Relaxed structures from a DFT study of an O vacancy near the interface of Al2O3 on Ga-terminated GaSb(001)

They can include metastable forms and reference structures, such as a clean host or a free molecule. Learned potentials proposed many of the starting structures, and made any amorphous part.

A reaction's end (Al62Ga48H3O103Sb40, charge +1), relaxed in r2SCAN:
256
Lattice="12.2634 0 0 0 12.2634 0 -0.6517 0.1208 28.6474" pbc="T T T"
Ga 0.927 3.008 0.023
O 9.078 8.468 0.03
Ga 2.51 12.256 0
Ga 2.76 6.542 0.336
Ga 5.937 2.765 0.363
Ga 0.244 8.498 0.369
Ga 7.229 9.108 0.39
Ga 8.48 6.592 0.492
H 7.168 7.517 1.076
Sb 10.746 1.852 1.403
Sb 4.573 7.951 1.666
Sb 4.232 1.355 1.756
Sb 7.436 4.467 1.818
Sb 1.362 10.56 1.76
Sb 7.969 11.108 1.773
Sb 1.635 4.693 1.891
Sb 10.671 7.36 1.922
Ga 11.963 12.216 3.063
Ga 9.18 3.06 3.238
Ga 5.813 6.145 3.208
Ga 6.013 12.15 3.206
Ga 3.002 9.18 3.343
Ga 9.161 9.202 3.267
Ga 3.025 3.018 3.409
Ga -0.072 5.973 3.49
Sb 1.307 1.46 4.728
Sb 7.562 1.497 4.715
Sb 7.526 7.613 4.727
Sb 10.633 10.727 4.83
Sb 10.605 4.494 4.948
Sb 4.514 4.592 4.898
Sb 1.485 7.627 4.86
Sb 4.507 10.709 4.865
Ga 6.096 3.026 6.3
Ga 9.04 6.131 6.334
Ga -0.058 9.198 6.308
Ga 2.915 12.247 6.301
Ga 9.056 12.251 6.31
Ga -0.121 2.95 6.425
Ga 2.957 6.089 6.412
Ga 6.045 9.124 6.352
Sb 4.493 1.53 7.799
Sb 10.655 7.666 7.805
Sb 10.569 1.456 7.945
Sb 7.561 4.543 7.883
Sb 1.419 4.552 7.917
Sb 4.499 7.596 7.933
Sb 1.428 10.699 7.885
Sb 7.567 10.709 7.871
Ga 9.171 9.199 9.343
Ga 6.01 12.272 9.35
Ga 3 3.019 9.391
Ga 5.995 5.996 9.433
Ga -0.133 6.133 9.387
Ga 2.919 9.129 9.411
Ga -0.102 12.218 9.43
Ga 9.069 3.048 9.462
Sb 7.67 7.557 10.757
Sb 4.449 10.737 10.826
Sb 1.449 1.518 10.916
Sb 10.631 4.609 10.946
Sb 7.48 1.545 11.005
Sb 4.498 4.452 11.046
Sb 1.389 7.601 11.018
Sb 10.664 10.683 10.993
Ga 6.089 9.12 12.06
Ga -0.045 3.11 12.423
Ga 2.977 12.252 12.432
Ga 9.134 12.307 12.419
Ga 2.898 5.968 12.508
Ga 9.055 6.102 12.469
Ga -0.07 9.202 12.601
Ga 5.966 2.956 12.756
Sb 4.66 7.603 13.609
Sb 7.389 10.714 13.67
Sb 10.652 1.632 13.944
Sb 7.613 4.646 14.145
Sb 10.536 7.65 14.104
Sb 1.465 10.832 14.082
Sb 1.411 4.468 14.185
Sb 4.295 1.361 14.252
Ga 3.398 9.31 15.07
Ga 8.847 9.325 15.262
Ga 5.693 11.681 15.438
Ga 0.067 0.385 15.52
Ga 6.121 6.403 15.529
Ga 9.473 3.365 15.588
Ga 11.885 5.903 15.556
Ga 2.442 2.533 15.862
O 2.378 7.914 16.024
O 4.846 10.062 16.095
H 6.619 8.048 16.248
O 5.97 2.919 16.329
O 10.768 4.604 16.34
O 4.388 5.61 16.308
O -0.347 9.47 16.375
O 6.997 0.077 16.617
O 1.166 1.396 16.593
Al 0.869 8.367 16.85
O 9.095 10.32 16.866
O 8.761 2.344 16.972
H 3.186 3.231 17.008
Al 3.361 6.814 17.04
Al 7.064 1.805 17.098
Al 5.376 4.317 17.121
O 11.345 12.21 17.093
O 0.333 6.718 17.19
Al 10.844 10.54 17.198
O 6.659 5.553 17.298
Al 5.699 9.006 17.438
O 11.258 2.483 17.871
Al 11.474 4.18 17.916
O 4.205 8.165 17.882
Al 7.863 11.23 17.929
O 6.196 10.543 18.238
Al 0.112 1.035 18.372
O 1.566 8.958 18.392
Al 9.73 1.735 18.483
O 0.92 4.298 18.491
O 9.053 6.906 18.493
O 2.71 6.203 18.591
Al 7.441 6.404 18.604
O 8.535 0.361 18.736
O 6.422 1.851 18.748
O 4.579 3.861 18.665
O 6.577 7.983 18.798
O 1.13 11.76 18.833
O 4.057 0.48 18.903
Al 0.768 6.079 18.882
O 11.144 10.157 18.893
O 11.205 5.469 19.082
Al 4.761 2.118 19.192
Al 3.155 8.727 19.167
Al 0.606 10.181 19.229
O 1.523 1.782 19.405
Al 5.14 11.322 19.49
Al 3.676 5.057 19.588
O 8.351 10.101 19.588
Al 2.462 0.269 19.711
O 8.82 2.718 19.68
O 3.574 10.367 19.682
O 11 1.071 19.762
Al 10.149 6.652 19.764
Al 1.151 3.372 19.982
Al 7.61 1.305 20.103
O 7.383 5.417 20.112
Al 7.045 9.014 20.139
Al 9.973 9.92 20.145
O 0.748 7.002 20.35
O 10.141 8.256 20.593
O 6.106 0.183 20.661
O 2.591 4.194 20.662
O 4.742 5.966 20.677
O 5.792 10.054 20.753
O 4.172 2.191 20.863
O 3.244 8.266 20.928
O 0.824 9.747 20.875
Al 8.043 3.886 20.956
O -0.084 3.569 21.203
Al 10.305 1.819 21.267
O 6.876 2.6 21.253
O 8.844 0.707 21.447
O 2.637 11.816 21.406
Al 6.45 6.136 21.548
O 10.345 6.077 21.555
O 7.154 7.891 21.627
Al 3.319 10.12 21.598
Al 1.306 7.977 21.689
O 10.507 10.619 21.732
O 9.552 3.455 21.855
Al 3.828 6.869 21.91
Al 5.511 1.846 21.966
Al 10.918 4.504 21.994
Al 3.043 3.13 22.074
Al 6.178 11.28 22.063
O 1.759 1.876 22.224
Al 10.498 7.697 22.212
Al -0.075 10.195 22.323
O 7.312 4.888 22.474
Al 9.202 11.629 22.475
O 7.781 10.524 22.552
O 11.365 1.593 22.724
O 2.286 6.645 22.712
O -0.238 8.394 22.707
O 4.638 10.625 22.84
Al 1.972 0.294 22.852
O 2.153 9.353 22.854
O 5.186 6.563 23.004
O 6.14 0.618 23.117
Al 0.44 2.869 23.082
Al 7.676 8.81 23.122
O 4.501 2.852 23.171
O 1.963 3.969 23.295
O 0.504 11.586 23.305
O 9.27 8.01 23.457
O 11.602 4.303 23.578
O 9.872 12.138 23.98
O 3.292 0.482 24.078
Al 7.812 4.413 24.056
Al 2.072 5.51 24.123
Al 11.592 0.488 24.182
Al 4.239 11.267 24.425
Al 6.943 1.277 24.581
Al 3.999 2.05 24.647
O 8.066 2.713 24.599
O 9.18 5.338 24.615
Al 5.085 5.89 24.626
Al 1.936 9.121 24.566
O 6.897 9.026 24.671
O 0.518 1.812 24.764
Al 9.484 7.015 24.963
O 6.452 4.902 25.145
O 3.574 5.136 25.07
Al 11.335 4.977 25.192
O 2.989 10.341 25.203
O 7.631 12.094 25.194
O 0.803 5.6 25.328
O 2.316 7.575 25.32
O 0.386 9.128 25.427
O 5.459 1.628 25.539
O 11.073 6.791 25.585
Al 9.407 12.002 25.743
O 5.14 7.227 25.764
Al 7.004 10.472 25.823
O 5.356 11.306 25.798
O 11.289 11.823 25.829
O 3.001 2.647 25.915
Al 9.179 2.943 26.121
Al 0.512 7.296 26.053
O 10.736 3.69 26.212
O 8.609 7.835 26.175
Al 1.292 2.326 26.282
Al 6.765 7.799 26.308
Al -0.144 10.448 26.518
O 8.75 10.518 26.486
Al 3.586 7.49 26.589
O 9.194 1.262 26.711
Al 3.18 4.363 26.754
Al 5.171 0.481 26.924
Al 6.562 4.641 26.961
Al 3.019 10.498 26.982
O 6.418 9.308 27.162
O 7.889 3.481 27.256
O 1.413 3.849 27.265
Al 9.286 9.08 27.277
O 1.337 10.959 27.314
O 4.93 3.987 27.443
O 6.966 6.312 27.44
O 3.11 6.037 27.509
O 3.477 8.94 27.489
O 10.999 9.458 27.525
O 3.626 12.101 27.541
O 0.842 1.467 27.804
O 0.684 7.463 27.889
O 6.232 1.29 28.114
Ga 8.105 1.664 28.265

A reaction's end (Al62Ga48H3O103Sb40, charge +1), relaxed in r2SCAN:
256
Lattice="12.2634 0 0 0 12.2634 0 -0.6517 0.1208 28.6474" pbc="T T T"
Ga 0.93 2.997 0.037
O 9.067 8.457 0.034
Ga 2.512 12.255 -0.001
Ga 2.756 6.532 0.337
Ga 5.941 2.759 0.364
Ga 0.244 8.499 0.368
Ga 7.21 9.091 0.412
Ga 8.491 6.584 0.492
H 7.195 7.494 1.115
Sb 10.767 1.832 1.391
Sb 4.599 7.925 1.657
Sb 4.254 1.34 1.761
Sb 7.47 4.445 1.809
Sb 1.388 10.545 1.755
Sb 8.003 11.094 1.765
Sb 1.665 4.675 1.901
Sb 10.692 7.343 1.919
Ga 12.002 12.202 3.064
Ga 9.219 3.045 3.232
Ga 5.861 6.126 3.203
Ga 6.057 12.145 3.199
Ga 3.037 9.172 3.334
Ga 9.198 9.19 3.262
Ga 3.067 3.006 3.417
Ga -0.037 5.967 3.486
Sb 1.355 1.437 4.729
Sb 7.612 1.479 4.715
Sb 7.577 7.592 4.726
Sb 4.558 10.691 4.847
Sb 10.682 10.701 4.828
Sb 10.653 4.474 4.938
Sb 4.576 4.567 4.896
Sb 1.534 7.608 4.856
Ga 6.157 3.004 6.311
Ga 9.101 6.108 6.333
Ga 6.088 9.104 6.338
Ga -0.008 9.174 6.313
Ga 2.979 12.224 6.292
Ga 9.11 12.226 6.303
Ga -0.072 2.93 6.414
Ga 3.021 6.069 6.395
Sb 4.558 1.494 7.805
Sb 10.718 7.63 7.819
Sb 10.632 1.425 7.932
Sb 1.495 4.522 7.89
Sb 7.635 4.515 7.89
Sb 4.566 7.564 7.924
Sb 1.512 10.66 7.873
Sb 7.614 10.68 7.853
Ga 9.188 9.151 9.326
Ga 3.063 2.994 9.38
Ga 6.082 5.987 9.429
Ga -0.031 6.091 9.379
Ga 2.991 9.081 9.415
Ga -0.011 12.192 9.391
Ga 6.079 12.235 9.362
Ga 9.144 3.011 9.466
Sb 7.718 7.531 10.802
Sb 4.529 10.671 10.835
Sb 1.518 1.492 10.905
Sb 10.747 4.557 10.923
Sb 10.731 10.648 10.897
Sb 7.551 1.511 11.012
Sb 4.577 4.429 11.024
Sb 1.486 7.546 11.048
Ga 6.128 9.084 12.156
Ga 9.226 6.079 12.435
Ga 3.056 12.211 12.391
Ga 9.23 12.246 12.358
Ga 0.062 3.084 12.453
Ga -0.105 9.118 12.528
Ga 2.993 5.879 12.563
Ga 6.026 2.942 12.747
Sb 7.72 10.531 13.656
Sb 4.883 7.398 13.782
Sb 10.702 1.59 13.905
Sb 1.389 10.837 13.952
Sb 7.758 4.616 14.074
Sb 10.585 7.656 14.126
Sb 4.364 1.313 14.222
Sb 1.522 4.383 14.274
Ga 2.973 8.911 14.633
H 5.491 9.341 15.215
Ga 6.077 11.788 15.192
Ga -0.325 5.88 15.517
Ga 8.554 8.818 15.525
Ga 0.005 0.334 15.55
Ga 9.538 3.327 15.56
Ga 7.026 6.689 15.578
Ga 2.496 2.391 15.944
O 2.204 7.842 15.975
O 5.515 9.921 15.993
O 6.01 3.057 16.326
O 10.804 4.592 16.306
O 4.069 5.49 16.351
O 11.832 9.485 16.352
O 7.073 0.177 16.591
O 1.133 1.313 16.612
Al 0.744 8.367 16.865
O 8.965 10.23 16.917
O 8.77 2.397 16.976
Al 5.307 4.467 17.019
Al 3.301 6.841 17.01
Al 7.055 1.908 17.101
O 11.254 12.19 17.101
H 3.291 2.83 17.192
O 6.583 5.753 17.238
O 0.246 6.719 17.226
Al 10.713 10.513 17.174
Al 5.669 9.113 17.611
O 4.143 8.273 17.774
O 11.254 2.503 17.879
Al 11.48 4.203 17.9
Al 7.822 11.287 17.913
O 6.122 10.685 18.281
Al 0.064 1.042 18.384
O 1.493 8.972 18.369
Al 9.701 1.773 18.491
O 0.933 4.362 18.485
O 9.016 6.919 18.513
O 4.599 3.965 18.64
Al 7.399 6.446 18.631
O 6.36 1.849 18.732
O 2.684 6.405 18.677
O 8.508 0.391 18.753
O 6.56 8.069 18.796
O 3.989 0.512 18.93
Al 0.717 6.125 18.907
O 11.088 10.151 18.876
O 1.072 11.789 18.868
Al 4.694 2.191 19.128
O 11.158 5.447 19.102
Al 3.074 8.657 19.15
Al 0.55 10.2 19.22
O 1.471 1.824 19.402
Al 5.058 11.382 19.538
Al 3.66 5.13 19.562
O 8.303 10.142 19.645
Al 2.4 0.323 19.73
O 8.75 2.759 19.652
O 3.543 10.319 19.665
O 10.955 1.102 19.77
Al 10.128 6.66 19.779
Al 1.139 3.422 19.976
Al 7.566 1.336 20.093
O 7.323 5.443 20.107
Al 9.936 9.934 20.148
Al 7.026 9.061 20.207
O 0.643 7.032 20.379
O 2.582 4.25 20.644
O 10.091 8.269 20.602
O 6.032 0.226 20.707
O 4.723 6.024 20.672
O 4.149 2.254 20.824
O 5.746 10.085 20.776
Al 8.012 3.902 20.948
O 3.18 8.261 20.936
O 0.782 9.765 20.868
O -0.081 3.603 21.209
Al 10.275 1.821 21.286
O 6.85 2.618 21.258
O 2.626 11.826 21.397
O 8.805 0.728 21.453
Al 6.408 6.148 21.566
O 10.308 6.09 21.567
O 7.115 7.907 21.646
Al 3.287 10.116 21.579
Al 1.263 7.997 21.701
O 10.475 10.641 21.73
O 9.538 3.466 21.828
Al 5.478 1.829 21.926
Al 3.785 6.878 21.922
Al 10.9 4.518 21.987
Al 3.032 3.155 22.053
Al 6.136 11.299 22.094
O 1.751 1.888 22.212
Al 10.466 7.713 22.218
Al -0.107 10.216 22.32
O 7.3 4.907 22.47
Al 9.166 11.645 22.474
O 7.745 10.535 22.566
O 11.348 1.61 22.723
O 2.243 6.657 22.722
O -0.278 8.421 22.717
Al 1.956 0.305 22.848
O 2.115 9.368 22.853
O 4.598 10.625 22.852
O 5.148 6.558 23.012
O 6.107 0.627 23.131
Al 0.428 2.885 23.071
Al 7.651 8.823 23.145
O 4.475 2.839 23.152
O 1.949 3.982 23.283
O 0.482 11.605 23.296
O 9.24 8.02 23.467
O 11.581 4.312 23.574
O 9.847 12.156 23.976
O 3.263 0.482 24.084
Al 7.79 4.418 24.055
Al 2.049 5.514 24.129
Al 11.573 0.501 24.181
Al 4.208 11.267 24.434
Al 6.917 1.284 24.585
Al 3.979 2.051 24.636
O 8.045 2.718 24.596
O 9.158 5.342 24.616
Al 5.063 5.891 24.637
Al 1.91 9.121 24.566
O 6.869 9.033 24.688
O 0.502 1.822 24.76
Al 9.462 7.018 24.968
O 6.432 4.904 25.146
O 3.553 5.136 25.073
Al 11.312 4.979 25.19
O 2.965 10.334 25.21
O 7.606 12.101 25.205
O 0.782 5.597 25.335
O 2.296 7.574 25.32
O 0.365 9.125 25.433
O 5.434 1.634 25.543
O 11.053 6.793 25.586
Al 9.387 12.004 25.739
O 5.122 7.23 25.771
Al 6.981 10.477 25.838
O 5.332 11.307 25.803
O 11.269 11.822 25.821
O 2.984 2.652 25.908
Al 9.161 2.945 26.116
Al 0.492 7.294 26.058
O 10.716 3.691 26.206
O 8.588 7.838 26.18
Al 1.276 2.328 26.28
Al 6.745 7.802 26.323
Al -0.163 10.45 26.518
O 8.734 10.519 26.487
Al 3.565 7.491 26.591
O 9.184 1.264 26.706
Al 3.167 4.358 26.757
Al 5.153 0.484 26.925
Al 6.548 4.641 26.965
Al 2.997 10.492 26.987
O 6.4 9.31 27.181
O 7.874 3.479 27.255
O 1.399 3.847 27.271
Al 9.27 9.083 27.283
O 1.317 10.96 27.314
O 4.918 3.984 27.448
O 6.948 6.312 27.447
O 3.098 6.033 27.507
O 3.451 8.936 27.5
O 10.984 9.461 27.532
O 3.608 12.097 27.544
O 0.843 1.462 27.805
O 0.676 7.457 27.892
O 6.229 1.281 28.111
Ga 8.102 1.656 28.264

A reaction's end (Al62Ga48H3O103Sb40, charge +1), relaxed in r2SCAN:
256
Lattice="12.2634 0 0 0 12.2634 0 -0.6517 0.1208 28.6474" pbc="T T T"
Ga 0.916 3.012 0.023
O 9.067 8.475 0.036
Ga 2.502 12.258 0.005
Ga 2.755 6.546 0.336
Ga 5.927 2.765 0.375
Ga 0.239 8.499 0.372
Ga 7.216 9.111 0.4
Ga 8.478 6.596 0.51
H 7.171 7.52 1.099
Sb 10.744 1.854 1.409
Sb 4.57 7.956 1.661
Sb 4.222 1.354 1.762
Sb 7.43 4.466 1.825
Sb 1.356 10.56 1.762
Sb 7.961 11.112 1.777
Sb 1.627 4.696 1.89
Sb 10.666 7.365 1.929
Ga 11.958 12.217 3.068
Ga 9.175 3.059 3.244
Ga 5.808 6.151 3.208
Ga 6.006 12.152 3.213
Ga 2.999 9.181 3.343
Ga 9.152 9.207 3.275
Ga 3.013 3.02 3.413
Ga -0.079 5.972 3.495
Sb 1.298 1.461 4.734
Sb 7.556 1.499 4.719
Sb 7.517 7.615 4.735
Sb 10.627 10.73 4.832
Sb 4.506 4.6 4.892
Sb 1.48 7.628 4.859
Sb 4.5 10.709 4.868
Sb 10.598 4.494 4.952
Ga 6.09 3.037 6.294
Ga 9.032 6.129 6.341
Ga -0.064 9.199 6.306
Ga 2.907 12.245 6.304
Ga 9.049 12.252 6.314
Ga -0.133 2.947 6.433
Ga 2.95 6.089 6.413
Ga 6.034 9.127 6.364
Sb 4.485 1.541 7.785
Sb 10.646 7.669 7.803
Sb 7.554 4.537 7.89
Sb 1.411 4.552 7.917
Sb 4.484 7.596 7.941
Sb 1.419 10.695 7.886
Sb 7.562 10.713 7.877
Sb 10.558 1.452 7.953
Ga 9.165 9.197 9.349
Ga 6.005 12.295 9.339
Ga 2.989 3.014 9.387
Ga 5.994 6.004 9.433
Ga -0.144 6.131 9.383
Ga 2.898 9.122 9.426
Ga -0.113 12.205 9.432
Ga 9.05 3.033 9.478
Sb 7.659 7.563 10.763
Sb 4.437 10.759 10.795
Sb 1.437 1.511 10.912
Sb 10.616 4.609 10.937
Sb 7.474 1.528 11.035
Sb 4.495 4.446 11.032
Sb 1.347 7.604 11.038
Sb 10.661 10.674 11.003
Ga 6.106 9.194 12.031
Ga -0.062 3.106 12.407
Ga 2.963 12.239 12.423
Ga 2.863 5.935 12.475
Ga 9.087 6.13 12.473
Ga 9.102 12.25 12.45
Ga -0.142 9.168 12.661
Ga 5.95 2.962 12.764
Sb 4.617 7.638 13.502
Sb 7.502 10.576 13.736
Sb 10.655 1.599 13.927
Sb 7.612 4.675 14.131
Sb 1.459 10.811 14.082
Sb 4.297 1.33 14.242
Sb 1.391 4.458 14.175
Sb 10.433 7.681 14.195
Ga 3.418 9.303 15.051
Ga 6.335 6.759 15.302
Ga 5.774 11.648 15.348
Ga 0.069 0.356 15.522
Ga 9.498 3.351 15.54
Ga 11.855 5.913 15.523
Ga 8.391 8.873 15.569
Ga 2.441 2.514 15.84
O 2.467 7.888 16.052
O 4.912 10.017 16.058
O 5.98 2.893 16.296
O 10.772 4.59 16.329
O -0.32 9.421 16.374
O 4.794 5.829 16.5
O 1.167 1.381 16.598
O 7.014 12.323 16.602
Al 0.916 8.332 16.833
H 3.209 3.303 16.923
O 9.031 10.227 16.901
O 8.724 2.442 16.991
Al 7.061 1.771 17.083
Al 5.465 4.298 17.114
Al 3.505 6.863 17.086
Al 10.793 10.467 17.135
O 11.33 12.149 17.066
O 0.362 6.69 17.168
Al 5.729 9.045 17.42
H 7.768 4.426 17.552
O 7.061 5.096 17.581
O 11.258 2.458 17.834
Al 11.516 4.153 17.883
Al 7.882 11.225 17.921
O 4.249 8.241 17.953
O 6.208 10.546 18.259
Al 0.108 1.01 18.355
O 1.58 8.958 18.378
Al 9.725 1.764 18.486
O 0.962 4.258 18.466
O 9.168 6.914 18.52
O 4.602 3.862 18.637
O 2.762 6.174 18.553
O 8.536 0.384 18.713
O 6.419 1.851 18.735
Al 7.575 6.419 18.704
O 6.645 7.954 18.733
Al 0.82 6.048 18.84
O 1.113 11.741 18.821
O 4.059 0.494 18.906
O 11.112 10.13 18.857
O 11.255 5.42 19.076
Al 4.763 2.123 19.193
Al 3.151 8.798 19.181
Al 0.569 10.161 19.188
O 1.525 1.751 19.411
Al 5.147 11.346 19.492
Al 3.706 5.046 19.581
O 8.341 10.11 19.629
Al 2.46 0.225 19.701
O 8.799 2.757 19.662
O 3.551 10.433 19.695
O 10.995 1.093 19.755
Al 10.29 6.664 19.782
Al 1.169 3.348 19.976
Al 7.612 1.32 20.095
Al 7.029 9.021 20.128
Al 9.975 9.915 20.143
O 7.455 5.475 20.205
O 0.75 7.004 20.299
O 2.605 4.194 20.648
O 10.167 8.262 20.615
O 6.128 0.18 20.652
O 4.764 5.968 20.675
O 5.766 10.048 20.749
O 0.809 9.738 20.843
O 4.195 2.216 20.868
O 3.252 8.288 20.921
Al 8.063 3.896 20.989
O 6.885 2.613 21.25
O -0.057 3.562 21.206
Al 10.33 1.816 21.277
O 8.855 0.722 21.436
O 2.623 11.825 21.423
Al 6.459 6.145 21.6
O 10.418 6.084 21.567
O 7.138 7.909 21.629
Al 3.323 10.142 21.615
Al 1.3 7.98 21.657
O 10.516 10.633 21.724
O 9.579 3.456 21.848
Al 3.833 6.878 21.896
Al 5.521 1.879 21.982
Al 10.949 4.498 21.997
Al 3.051 3.148 22.08
Al 6.181 11.29 22.061
O 1.778 1.89 22.238
Al 10.505 7.705 22.236
Al -0.061 10.203 22.307
O 7.3 4.872 22.517
Al 9.206 11.64 22.465
O 7.78 10.537 22.551
O 11.383 1.59 22.727
O 2.284 6.656 22.687
O -0.225 8.4 22.705
O 2.143 9.369 22.84
O 4.644 10.64 22.846
Al 1.969 0.307 22.867
O 5.18 6.566 23.01
O 6.148 0.635 23.112
Al 0.457 2.872 23.094
Al 7.674 8.826 23.125
O 4.505 2.869 23.184
O 1.969 3.993 23.292
O 0.505 11.587 23.309
O 9.262 8.009 23.463
O 11.607 4.288 23.59
O 9.867 12.15 23.976
O 3.295 0.49 24.086
Al 7.807 4.411 24.096
Al 2.073 5.535 24.123
Al 11.593 0.485 24.187
Al 4.237 11.273 24.433
Al 6.943 1.277 24.59
O 8.068 2.711 24.617
O 9.184 5.337 24.628
Al 5.085 5.891 24.637
Al 1.927 9.124 24.554
Al 4.001 2.056 24.655
O 6.893 9.033 24.672
O 0.528 1.807 24.768
Al 9.476 7.016 24.974
O 3.571 5.143 25.073
O 6.448 4.906 25.171
Al 11.329 4.975 25.197
O 2.981 10.342 25.196
O 7.627 12.09 25.193
O 0.797 5.607 25.324
O 2.315 7.571 25.296
O 0.385 9.127 25.428
O 5.459 1.628 25.545
O 11.067 6.794 25.587
Al 9.402 12.001 25.742
O 5.137 7.234 25.766
Al 6.999 10.472 25.828
O 5.352 11.309 25.804
O 11.282 11.82 25.826
O 3.001 2.653 25.92
Al 9.179 2.937 26.144
Al 0.504 7.299 26.053
O 10.736 3.688 26.223
O 8.599 7.835 26.183
Al 1.292 2.326 26.289
Al 6.758 7.799 26.324
Al -0.151 10.446 26.519
O 8.746 10.517 26.486
Al 3.576 7.492 26.58
O 9.188 1.254 26.721
Al 3.174 4.367 26.758
Al 5.164 0.482 26.932
Al 6.556 4.643 26.989
Al 3.006 10.501 26.977
O 6.409 9.311 27.168
O 7.886 3.481 27.27
O 1.407 3.853 27.264
Al 9.278 9.083 27.286
O 1.327 10.964 27.311
O 4.92 3.99 27.455
O 3.1 6.043 27.504
O 6.956 6.317 27.457
O 3.458 8.941 27.479
O 10.993 9.456 27.525
O 3.616 12.102 27.538
O 0.837 1.47 27.808
O 0.678 7.466 27.886
O 6.224 1.29 28.121
Ga 8.098 1.651 28.283
